Computed values

According to HSE06, the O-Zn pair (O_i–Zn_Si) in diamond cubic Si [Fd-3m, No. 227] (lowest-energy configuration for each charge state) has a change in defect formation energy at -1.5% volumetric strain under hydrostatic deformation, charge state 0 of 61 meV, a change in defect formation energy at +1.5% volumetric strain under hydrostatic deformation, charge state 0 of -61 meV, a ΔE_f at -2% biaxial strain in the (001) plane, lowest-energy defect orientation, q = 0 of -194 meV, a ΔE_f at +2% biaxial strain in the (001) plane, lowest-energy defect orientation, q = 0 of -257 meV, a formation enthalpy change of the defect in charge state 0 with uniaxial loading along [110] to -1% strain, preferred orientation of -162 meV and a formation enthalpy change of the defect in charge state 0 with uniaxial loading along [110] to +1% strain, preferred orientation of -76 meV.
According to r²SCAN-D4//ωB97X-D3(BJ), the gas-phase ion-pair formation e⁻ + GeMe2(CF3) → GeMe(CF3)⁻ + CH3⁺ + e⁻ (remark: not checked against measurements) has a thermodynamic threshold energy at 0 K of 10.67 eV.
According to CCSD(T)//PBE0-D3(BJ), the gas-phase reaction ZnMe2(py) → ZnMe2 + pyridine (py: pyridine) (remark: not checked against measurements) has a bond dissociation enthalpy (BDE) at 298 K of 44.4 kJ mol⁻¹.
According to r²SCAN on PBEsol geometries, randomly located rhodium vacancy defects (V_Rh) in RhAl [Pm-3m, No. 221] (24% of Rh sites, equivalent to 11.8 per 100 total lattice sites) has an approximate percentage of the projected density of states at E_F on Rh atoms of 88 % and an approximate percentage of the projected density of states at E_F on Al atoms of 12 %.
At the RPBE level, H2S adsorbed on Mo(110), with half a layer of O in threefold hollows (2×1) (coverage 0.89 per nm², reacted: split into SH (on Mo) and H (on Mo), 1 S-H bond opened) (remark: not checked against measurements; other products may be lower) shows a reactive adsorption energy E_ads vs. gas-phase adsorbate (more negative = stronger binding) of -1.04 eV.
At the r²SCAN+SOC level, Li2AgSn [F-43m, No. 216] (r2SCAN-optimized geometry) shows a ballistic conductance per unit area across the (001) plane of 0.600 ×10¹⁵ S/m², a ballistic conductance per unit area across the (110) plane of 0.601 ×10¹⁵ S/m² and a ballistic conductance per unit area across the (111) plane of 0.617 ×10¹⁵ S/m².
At the HSE06-D3//r²SCAN+rVV10 level, amorphous InGaZnO4 bearing 6.9 OH per nm², with adsorbed WF6 (molecular adsorption, coverage 0.86 nm⁻²) (remark: not checked against measurements; one small patch, and a learned potential made the glass; the surface is metastable, as it has a lower form; a bond of the surface opens) shows an adsorption energy, defined as E(adsorbate/surface) − E(surface) − E(free adsorbate) of -2.08 eV.
According to HSE06 ΔSCF on r²SCAN+rVV10 geometries, a Cl atom (bonded to Hf; accepting an H bond from N, accepting an H bond from O; one of 4 alike) of intact adsorbed HfCl4 on β-Si3N4(0001) with 6.0 OH and 6.0 NH per nm² (coverage 0.67 per nm²) (remark: not checked against measurements; the surface is metastable, as it has a lower form; a bond of the surface opens) has a Cl 2p3/2 core-level shift (CLS) from the line of Cl bound to Hf in gas-phase HfCl4 of -1.77 eV.